First-principles data

| crystal | space group | theory | remark | excess enthalpy over a mechanical mixture of Fm-3m Mg3La and Fm-3m Ag3La [meV atom⁻¹] |
|---|---|---|---|---|
| Mg2AgLa | Fm-3m | r²SCAN | doubtful: the cell and its end members may not have kept one structure | 59.88 |